Calculated properties

eta-UO3, H(O) (site 1 of 3), site fraction 1/24; r2SCAN (remark: doubtful: it includes the strain energy of another functional's geometry); substitution energy 3.60 eV
AlSb (P42/mnm, tetragonal), (1 0 0) surface plane, 15.0 Å thick film; BLYP (remark: doubtful: it includes the strain energy of another functional's geometry); E_surf 0.43 J/m2
GaSb (R-3m, rhombohedral), (11-20) surface plane, 8.7 Å thick film; r2SCAN; computed electronic band gap 0.56 eV; vs expt.: bulk GaSb (sphalerite, F-43m): band gap = 0.72 eV (at Γ)
Cs2AuMnBr6 (I4/mmm), neutral Au interstitial, 30-atom cell; PBEsol+DMFT; largest persistent d-electron local moment in the paramagnet 4.683 μ_B; largest equal-time local magnetic moment of any d shell 4.721 μ_B
Y4Ir2Pd (R-3m, rhombohedral), (10-11) surface plane, 8.2 Å thick film; r2SCAN+D3(BJ)-ATM; near-Fermi-level density of states (DOS, window half-width ≈ 0.2 eV) 0.789 states/eV per atom
MnCuGa (P63/mmc); SevenNet-0 (machine-learned potential) (remark: without LO-TO splitting); top zone-centre optical mode 200 cm-1
Ca2SnSe4 (Pbam, orthorhombic), Sb(Se) (next to 4 Ca and 1 Sn), site fraction 1/16; r2SCAN; cell length a 7.795 angstrom; b 11.59 angstrom; lattice parameter c 4.215 angstrom; mean dopant–neighbour distance over the 5 closest atoms 2.979 angstrom; lattice volume change on a per-atom basis 3.491 %
ordered LaP0.2As0.8 (Immm, orthorhombic), (0 1 0) surface plane, 6.1 Å thick film; r2SCAN+D3(BJ)-ATM; valence band maximum below the vacuum level 3.72 eV
chalcopyrite AgInSe2; r2SCAN; compression modulus 51 GPa; vs expt.: bulk modulus = 42 GPa (chalcopyrite)
Ta3B2 (P4/mbm, tetragonal), S(B), site fraction 1/12; r2SCAN; near-Fermi-level density of states (DOS, window half-width ≈ 0.4 eV) 0.231 states/eV per atom
TiNbGe (P-62m, hexagonal), neutral V(Ge) (6-fold site), 27-atom cell, chemical potentials of the pure elements; PBEsol; E_f 2.41 eV
Ga2Al3As4Sb (Imm2, orthorhombic); r2SCAN-L; direction-averaged hole mass m_h (harmonic mean) 0.202 m_e
BaPdAg2Ga4 (R-3m); PBEsol; near-Fermi-level density of states (DOS, window half-width ≈ 0.4 eV) 0.409 states/eV per atom
MnBiVO5 (P1, triclinic), Hf(V), site fraction 1/4; PBEsol+DMFT; largest persistent d-electron local moment in the paramagnet 4.821 μ_B; largest equal-time local magnetic moment of any d shell 4.840 μ_B
RhCo2 (P4/nmm, tetragonal), (1 0 1) surface plane, 10.0 Å thick film; LDA; total magnetic moment per atom 1.15 μ_B/atom
Y2GaSi2 (P4/mbm, tetragonal), neutral Si(Ga), 30-atom supercell; HSEsol; near-Fermi-level density of states (DOS, window half-width ≈ 0.4 eV) 0.306 states/eV per atom
TiPdSi (Pnma, orthorhombic), (1 1 0) surface plane, 8.0 Å thick film; PET-OMAD-S (machine-learned potential); E_surf 2.26 J/m2
KIBr2 (R-3m, rhombohedral), (11-20) surface plane, 7.9 Å thick film; PBEsol; valence band maximum below the vacuum level 5.69 eV
Mg3PtAu2 (P4/mmm), (101) surface, 12.1 Å film; PBEsol (remark: doubtful); near-Fermi-level density of states (DOS, window half-width ≈ 0.2 eV) 0.322 states/eV per atom
LaY3O6 (Cm, monoclinic); PET-MAD-S 1.6 (machine-learned potential); volume 14.4 A^3/atom
Ti12InSn3 (Pmmm, orthorhombic), neutral V(Sn) (site 1 of 2), 32-atom cell, chemical potentials of the pure elements; HSE06 (remark: doubtful: it includes the strain energy of another functional's geometry); E_f 4.63 eV
Al4PAsSb2 (Amm2), C substituting for P, 1 in 4; PBEsol; substitution energy 2.35 eV
Sc3VIr12 (Im-3m); r2SCAN; near-Fermi-level density of states (DOS, window half-width ≈ 0.4 eV) 0.843 states/eV per atom; E_mix (ref. VIr3 and ScIr3, both Pm-3m) -5.855 meV/atom
GaBP2 (Cmmm, orthorhombic); r2SCAN-L; direction-averaged hole mass m_h (harmonic mean) 0.359 m_e; E_mix (ref. GaP and BP, both P42/mnm) 145.0 meV/atom
NiCl2 (P63mc, hexagonal); TASK (remark: doubtful); effective mass of electrons 1.84 m_e
Ta2Co3Au2 (R-3m, rhombohedral), neutral V(Au), 28-atom cell, chemical potentials of the pure elements; r2SCAN (remark: doubtful: the cells may be in different spin or electronic states, so their differences needn't come from the stated change); E_f 0.46 eV
MgCd2Zn2S5 (Cm); PET-MAD-S 1.6 (machine-learned potential) (remark: without LO-TO splitting); top zone-centre optical mode 368 cm-1
Pd3Cu2Au3 (Amm2, orthorhombic); EAM (force field); polycrystalline transverse sound velocity 1.652 km s⁻¹; Debye temperature (elastic) 225.7 K
Hf4C3Sb (P63/mmc), neutral H interstitial, 48-atom cell, from the pure elements; HSE06 (remark: doubtful: it includes the strain energy of another functional's geometry); E_f 0.84 eV
FeIr4ZnGa2 (P4/mmm), neutral N interstitial, 32-atom cell, from the pure elements; r2SCAN+rVV10 (remark: doubtful: it includes the strain energy of another functional's geometry); E_f 3.40 eV
SnGe6Se3Te4 (Cm), Cu substituting for Sn, 1 in 4; PBEsol; substitution energy 0.94 eV
RbSnCl3 (P21/m, monoclinic), (1 0 0) surface plane, 5.5 Å thick film; HSEsol; E_vac − E_CBM 2.61 eV